When a surface O atom (bonded to 2 H and Hf; donating an H bond to O; 1.1 Å below the adsorbate-free surface's top heavy atom) beside intact adsorbed TaCl5 on amorphous HfO2 bearing 6.7 OH groups per square nanometer (0.84 nm⁻² coverage) is calculated with r2SCAN ΔSCF on r2SCAN+rVV10 geometries (remark: its lab check passed, but had no case like this; one small patch, and a learned potential made the glass; a bond of the surface opens), the core-level O 1s binding energy (from the vacuum level of the adsorbate-free surface, calibrated to one measured line) is 538.08 eV, the core-level O 1s binding-energy shift (relative to the substrate's own line) is 3.73 eV, the initial-state part of the O 1s shift (relative to the substrate's own line) is 2.10 eV and the final-state (screening) part of the O 1s shift (relative to the substrate's own line) is 1.63 eV.
When an O atom (bonded to C; one of 3 alike) of intact adsorbed W(CO)6 on bare α-Al2O3(0001) (coverage 0.73 per nm²) is calculated with PBEsol ΔSCF on r2SCAN+rVV10 geometries (remark: its lab check passed, but had no case like this; less sure, as electrons probably drifted into a level that the hole pulls down), the core-level O 1s binding energy (from the vacuum level of the adsorbate-free surface, calibrated to one measured line) is 540.53 eV and the core-level O 1s binding-energy shift (relative to the substrate's own line) is 5.07 eV.
We ran PBEsol ΔSCF on r2SCAN+rVV10 geometries on a surface O atom (bonded to H and Si, and to Ga of the adsorbate; 0.1 Å below the adsorbate-free surface's top heavy atom) beside the adsorbed product of the step O-GaMe2* + H2O → O-GaMe(OH)* + CH4 (earlier: GaMe3 binds at O-H and loses Me as CH4) on α-cristobalite SiO2(101) surface with 4.9 single silanol groups per nm² (0.61 nm⁻² coverage) (remark: its lab check passed, but had no case like this; the product may have lower forms) and found that its core-level O 1s binding energy (from the vacuum level of the adsorbate-free surface, calibrated to one measured line) is 539.44 eV and its core-level O 1s binding-energy shift (relative to the substrate's own line) is 1.50 eV.
When an O atom (bonded to Ru, and to 3 Mo of the surface; one of 3 alike) of intact adsorbed RuO4 on bare Mo(110) (coverage 0.89 per nm²) is calculated with r2SCAN ΔSCF on r2SCAN+rVV10 geometries (remark: its lab check passed, but had no case like this; partly dissociated, with a bond stretched by over 18%; at best metastable, as a reacted form is lower), the core-level O 1s binding energy (from the Fermi level, calibrated to one measured line) is 530.86 eV.
When a surface O atom (bonded to H and 2 Zr; level with the surface's top heavy atom; one of 3 alike) of hydroxylated m-ZrO2(-111) at a bridging OH coverage of 4.5 nm⁻² is calculated with PBEsol ΔSCF on r2SCAN+rVV10 geometries (remark: its lab check passed, but had no case like this), the core-level O 1s binding energy (from the vacuum level, calibrated to one measured line) is 535.74 eV and the core-level O 1s binding-energy shift (relative to the substrate's own line) is 0.91 eV.
When a surface O atom (bonded to Ga, In and Zn; 2.5 Å below the adsorbate-free surface's top heavy atom) beside reacted ZnEt2 (split into C2H5Zn (on O) and C2H5 (on In)) on clean amorphous InGaZnO4 (0.86 nm⁻² coverage) is calculated with r2SCAN ΔSCF on r2SCAN+rVV10 geometries (remark: its lab check passed, but had no case like this; one small patch, and a learned potential made the glass; other products may be lower), the core-level O 1s binding energy (from the vacuum level of the adsorbate-free surface, calibrated to one measured line) is 536.04 eV, the core-level O 1s binding-energy shift (relative to the substrate's own line) is 0.00 eV, the initial-state part of the O 1s shift (relative to the substrate's own line) is 0.20 eV and the final-state (screening) part of the O 1s shift (relative to the substrate's own line) is -0.20 eV.
When an O atom (bonded to H and C; donating an H bond to O) of intact adsorbed CF3COOH on Ru(0001)-(2×2) with 0.25 ML of O in hcp sites (0.99 nm⁻² coverage) is calculated with RPBE ΔSCF on r2SCAN+rVV10 geometries (remark: its lab check passed, but had no case like this), the core-level O 1s binding energy (from the Fermi level, calibrated to one measured line) is 533.17 eV.
We ran LAK ΔSCF on r2SCAN geometries on an O atom (bonded to 1 Si at 1.67 Å and 1 W at 1.91 Å with an angle of 103°; 2.1 Å into the amorphous SiO2 from the electrode's outer plane) in a stack of W(110)/a-SiO2/W(110) (+1.8 O/nm²) (remark: atoms' shifts narrowly missed their lab check; one small model of the interface; the stack has a lower, rebuilt form; the oxide's binding energies are probably too high) and found that its core-level O 1s binding energy (from the Fermi level, calibrated to one measured line) is 530.06 eV.